Calculations on Ga on Si's site near the interface of Si3N4 on the polar faces of Al0.25Ga0.75N (5.6 Å into the amorphous Si3N4 from interface 1, the metal face, (0001), of Al0.25Ga0.75N against Si3N4, at a site bonded to 4 N) with DFT-r2SCAN (remark: one site in one model; the same calculation in HSE06 missed its lab check) yield a (0/-1) charge transition level above the VBM of Al0.25Ga0.75N of 1.13 eV.

Calculations on interstitial H near the interface of Al2O3 on Al0.25Ga0.75N(0001) (4.6 Å into the amorphous Al2O3 from interface 2, the N face, (000-1), of Al0.25Ga0.75N against Al2O3, bonded to 1 O at charge +1, bonded to 1 Al at charge -1) with DFT-HSE06 (remark: one site in one model; its depth differs with its charge; this method missed its lab check) yield a (+1/-1) charge transition level above the VBM of Al0.25Ga0.75N of 3.19 eV, an E_C − E_t (+1/-1, Al0.25Ga0.75N) of 0.53 eV, an E(+1/-1) − E_V, with E_V of amorphous Al2O3 of 3.85 eV and a conduction band minimum of amorphous Al2O3 minus the (+1/-1) charge transition level of 1.59 eV.

With HISS, we obtain for a Ga dangling-bond site backed by three N and substituted with Ge, near the interface of SiO2 on the polar orientations of Al0.25Ga0.75N (in the Al0.25Ga0.75N layer, 0.5 Å from its metal-polar (0001) boundary with SiO2 (interface 1)) (remark: one site in one model; one charge is only metastable; the carrier is trapped on other atoms nearby; the same calculation in HSE06 missed its lab check) a (-1/-2) charge transition level above the VBM of Al0.25Ga0.75N of 4.74 eV.